Simulation summary

A-type La2O3, Pt_{La} center; r²SCAN with HSE06 band edges (remark: further charges may be stable); number of unpaired spins in charge state +3 2; number of unpaired spins in charge state +2 1; number of unpaired spins in charge state +1 0.00; number of unpaired spins in charge state -1 0.00; number of unpaired spins in charge state -3 0.00
monoclinic SnHfSi2O7 (C2), V_{Sn} center; r²SCAN with HSE06 band edges (remark: further charges may be stable); number of unpaired spins in charge state +2 0.00; number of unpaired spins in charge state -1 1; number of unpaired spins in charge state -2 0.00
orthorhombic perovskite GaYO3, Cl_{O} center, on the 8d position, fractional coordinates 0.2, 0.55, 0.7; r²SCAN with HSE06 band edges (remark: further charges may be stable); number of unpaired spins in charge state +1 0.00; number of unpaired spins in charge state 0 1
monoclinic C4H5N9Zn (P2_1/c), V_{H} center, 4e site (0.15, 0.63, 0.75); r²SCAN+rVV10 with HSE06 band edges; number of unpaired spins in charge state +1 0.00; number of unpaired spins in charge state 0 1; number of unpaired spins in charge state -1 0.00
orthorhombic Mg2GeS4 (Pnma), Mg_{Ge} center; r²SCAN with HSE06 band edges (remark: further charges may be stable); number of unpaired spins in charge state +2 0.00; number of unpaired spins in charge state -1 1; number of unpaired spins in charge state -2 0.00
orthorhombic CdK2O2 (Pbcn), F_{O} center; r²SCAN with HSE06 band edges (remark: further charges may be stable); number of unpaired spins in charge state +1 0.00; number of unpaired spins in charge state 0 1
SnSiSe3 (P21/c), Sn on Se's site, site 4e at 0.51 0.72 0.81; r²SCAN+rVV10 with HSE06 band edges; number of unpaired spins in charge state +1 1; number of unpaired spins in charge state 0 0.00; number of unpaired spins in charge state -1 1; number of unpaired spins in charge state -2 0.00
CuAu-ordered Ga0.5Al0.5N, N_{i} center; r²SCAN with HSE06 band edges; number of unpaired spins in charge state +2 1; number of unpaired spins in charge state +1 2; number of unpaired spins in charge state 0 1; number of unpaired spins in charge state -1 0.00